Computed values

Crystal  Symmetry  System  Functional  Remark  Result
amorphous InGaZnO4 (cooled at 270 K/ps)  -  Zn atom (neighbours O at 1.90, 2.00 and 2.04 Å; H at 1.66 Å; nearest metal Ga at 2.80 Å; 1.66 Å from the defect) at an O vacancy holding one H (charge -1; as H on metal; the missing O was bonded to 1 In and 3 Zn; nearest metals In at 1.6 Å, In at 1.8 Å, Zn at 2.0 Å, Zn at 3.6 Å and In at 3.9 Å)  r2SCAN meta-GGA  not checked against measurements; a learned potential made the glass; metals trap two of the electrons, and in HSE06 such forms are almost never as stable as charge +1; includes a lasting rearrangement of the glass; without the cell's charged background, about 0.2 eV higher per unit of positive charge; with the core hole its sign may differ  initial-state chemical shift of the Zn 1s binding energy from its mean in the defect-free film 0.79 eV; change in the atom's initial-state Zn 1s binding energy on introducing the defect 0.54 eV
Ga₂S₃ monolayer (α-In₂Se₃ prototype)  -  at -1% biaxial strain, in a form with sixfold metals and the middle anion moved along a lattice vector, on the polar form's lattice  DFT-LDA  not checked against measurements  ΔE_tot w.r.t. the polar polymorph 112.32 meV per 5-atom cell
aqueous oxidation of the Si-Si bond of SiH-Si across the dimer of a nine-atom cage cut from Si(100) and capped with H (a cluster model of silicon) by peracetic acid  -  3 further explicit waters, etchant at 1 mol/L, one-step oxidation  LC-ωPBE-D3(BJ)/SMD//B3LYP-D4  this method missed its lab check  ΔG‡ at 25 °C (maximum rise in G from the reactants or any prior minimum) 129.5 kJ mol⁻¹; lg(k/s⁻¹) per bond from Eyring theory at 25 °C and c(etchant) = 1 mol/L -9.9
bilayer of α-In2Se3-type In2S3 (fourfold side down) in AbBcA CaAbC stacking  -  sites lettered from the bottom, anions in capitals  HSE06-D3(BJ) on r2SCAN+rVV10 geometries  not checked against measurements; a layer's own planes slip at some shifts, so it may keep its form only by symmetry; sensitive to the layer spacing, which this method didn't relax  energy relative to AbBcA BcCaB stacking 2.05 meV per unit cell
bare Mo(110)  -  reaction thiophene → C4H4S* (with its ring open), 1.12 nm² cell  r2SCAN+rVV10  this method missed its lab check on barriers; the saddle may be that of another motion  surface reaction barrier starting from the adsorbed state 0.05 eV; transition-state energy referenced to the reactants at infinite separation -2.82 eV
monolayer GeS in the SnS structure  -  at -1% biaxial strain, relaxed from a polar start  DFT-LDA  not checked against measurements  a_armchair 3.925 angstrom; zigzag lattice parameter a_zz 3.678 angstrom; thickness d (outermost atomic plane to outermost atomic plane) 2.41 angstrom; polar metal displacement (armchair direction) 0.291 angstrom; in-plane polarization P_2D 349 pC/m; metal-ion effective charge averaged over its polar off-centering 5.4 e
6-cation-layer brookite TiO₂(100) slab in vacuum  -  indexed on a 9.2 × 5.4 × 5.1 Å cell, with 1 × (O added as a peroxide) on each face per 28 Å² cell  one-shot HSE06 on r2SCAN+rVV10 orbitals and geometries  this method missed its lab check; the k-mesh can miss a band edge  depth of the bulk valence band maximum below the average of the two surface vacuum levels 8.82 eV
m-HfO₂  -  Ni at the Hf position (Ni_Hf), charge -2, spin 1, about C1 symmetry, nucleus: O with 2 Hf at 2.00 to 2.06 Å and 1 Ni at 2.09 Å, 2.09 Å from the atom with the most spin  r2SCAN on HSE06 geometries  in a test radical the isotropic part was over 25% off the all-electron value  Fermi contact hyperfine coupling a_iso of ¹⁷O -22.4 MHz; oxygen-17 anisotropic hyperfine constant b, defined by A∥ = a + 2b -4.27 MHz
gaseous MoCl4(OEt)  -  name: tetrachloro(ethoxo)molybdenum  PBE0-D3(BJ)//ωB97X-D3(BJ)  not checked against measurements; the ion is at best metastable  AIE 8.48 eV
an isolated pair of neutral Ca and Cs atoms  -  lowest electronic state found, relative to the separate atoms  scalar-relativistic r2SCAN  not checked against measurements  two-body interaction energy at 1.2 Å separation 94.56 eV; two-body interaction energy at 1.3 Å separation 67.89 eV; two-body interaction energy at 1.4 Å separation 49.36 eV; two-body interaction energy at 1.5 Å separation 35.84 eV; two-body interaction energy at 1.6 Å separation 26.23 eV; two-body interaction energy at 1.8 Å separation 14.35 eV
non-crystalline In–Ga–Zn oxide with [In]:[Ga]:[Zn] = 3:1:1  -  In atom (bonded to 5 O at 2.05 to 2.47 Å), defect-free, quenched sample 1  LAK on r2SCAN geometries  such values missed their lab check, which had only other elements; a learned potential made the glass; the sign means little, as η is near 1  quadrupole coupling constant C_Q of ¹¹⁵In 196 MHz
gas-phase reaction PMe2(iPr) → PMe2 + iPr  -  -  ωB97M(2)//PBE0-D3(BJ)  -  bond dissociation enthalpy at 298 K 296.8 kJ mol⁻¹
GaAs  -  arsenic–gallium divacancy (V_As–V_Ga), charge +1, spin 1/2, about Cs symmetry, nucleus: Ga with 4 As at 2.44 to 2.48 Å, 2.45 Å from the atom with the most spin, mean of 2 alike  DD-PBE0 on HSE06 geometries  sensitive to the k-mesh; the isotropic part lacks core polarization  A_iso(⁶⁹Ga) -21.0 MHz; ⁶⁹Ga anisotropic hyperfine parameter b (A∥ = a + 2b) 6.38 MHz
the gas-phase ion-pair formation e⁻ + (SiMe2O)3 → C6H17O3Si3⁺ (SMILES [CH2][Si]1(C)O[Si](C)(C)O[Si](C)(C)O1) (rearranged) + H⁻ + e⁻  -  parent molecule: hexamethylcyclotrisiloxane  PBE0-D3(BJ)//ωB97X-D3(BJ)  not checked against measurements  thermochemical threshold E_th(0 K) 9.71 eV
uncovered InAs(110) surface  -  reaction HfCl4 → HfCl3* + Cl* (dissociative adsorption), 1.57 nm² cell  transition-state theory on r2SCAN+rVV10  this method missed its lab check on barriers  log10 k_ads→TS (k in s⁻¹) at 100 °C 5.4; log10 k_ads→TS (k in s⁻¹) at 200 °C 7.0; log10 k_ads→TS (k in s⁻¹) at 300 °C 8.0; log10 k_ads→TS (k in s⁻¹) at 400 °C 8.7
SiGe (F-43m) with N on 6.25% of the Ge sites (1.5×10²¹ cm⁻³)  -  ordered alloy, periodic array of neutral dopants, at the undoped r2SCAN lattice, site symmetry 3m, no spin-orbit coupling  HSE06 on r2SCAN geometries  not checked against measurements; another form is close in energy, and other methods may prefer it; one dopant per cell can't show mixed charge states  no. of free carriers per dopant (host conduction or valence band) 0.00
gas-phase reaction MnBr(CO)5 → Mn(CO)5 + Br  -  -  a collision-limit estimate on ωB97M-V//PBE0-D3(BJ)  not checked against measurements  log10 k_∞ (s⁻¹), upper bound, 200 °C -13.0; log10 k_∞ (s⁻¹), upper bound, 300 °C -7.8; log10 k_∞ (s⁻¹), upper bound, 400 °C -4.1
rutile GeO₂  P4₂/mnm, tetragonal  Cu at the Ge position (Cu_Ge), in its lowest form at each charge  r2SCAN meta-GGA  not checked against measurements  relaxation volume at charge -1, Fermi level at the top of the valence band 2.4 Å3; Ω_rel for q = -1 with E_F at the conduction-band minimum -5.8 Å3
substitutional Ta at the Ni site of the Σ5 (310)[001] symmetric tilt grain boundary in CsCl-type NiAl  -  substituting on the most compressed Ni site, one solute atom per 0.78 nm²  r2SCAN meta-GGA  not checked against measurements  segregation energy from substitutional solution in the NiAl bulk (negative when the solute is bound) -0.56 eV
α-quartz SiO2  P3221  Cr on Si's site, net spin 2 μB at charge 0 and 3 μB at charge -1  r2SCAN meta-GGA  such barriers missed their lab check, and real ones can be far lower  E_b (Marcus), electron capture, q = 0 0.14 eV; ΔE_b for h⁺ capture (Marcus), initial charge state -1 1.20 eV
Si₂CN₄  Aea2, orthorhombic  P at the N position (P_N), on the 8b site with 1 C neighbours at a mean 1.21 Å  r2SCAN meta-GGA  -  P–C nearest-neighbour bond length for charge +2 1.73 angstrom; phosphorus displacement from the lattice site in the +2 charge state 1.43 angstrom; P–C nearest-neighbour bond length for charge +1 1.67 angstrom; phosphorus displacement from the lattice site in the +1 charge state 1.05 angstrom; P–C nearest-neighbour bond length for charge 0 1.64 angstrom; phosphorus displacement from the lattice site in the 0 charge state 0.93 angstrom
bixbyite-structure In₂O₃(111) fluorinated to 3.4 F per nm²  -  reaction In* + 3 F* + 3 Al(CH3)3(g) → In vacancy + In(CH3)3(g) + 3 AlF(CH3)2(g) at a top In atom (originally bonded to 3 O and 3 F), 1.78 nm² cell  RPBE//r2SCAN+rVV10  r2SCAN+rVV10 missed its lab check on which materials etch  net reaction energy per atom removed 0.33 eV
amorphous Al2O3  -  reaction Al-O + CH3OH → Al-OCH3 + H-O of one molecule with one Al-O bond, at one 1.91 Å bond picked as typical, with the attacked Al bonded to 5 O, and the leaving O to 4 Al at angles of 91°, 92° and 156° to the bond  r2SCAN+rVV10  barely checked against measurements; a learned potential made the glass; other bonds change too; probably about 0.2 eV too low, to judge by coupled cluster on molecules; the search is unsure in glasses with a metal; the attacked bond doesn't fully break; includes a lasting rearrangement of the glass  barrier height ΔE‡ relative to the infinitely separated molecule and glass 4.21 eV
Al(CH₃)I₂/Al₃Ta(110) (Al-terminated)  -  -  optB88-vdW//rev-vdW-DF2  the same calculation in rev-vdW-DF2 missed its lab check  E_ads (negative if bound) -2.17 eV; E_form using solid Al and CH₄, HI and H₂ gases as references -3.68 eV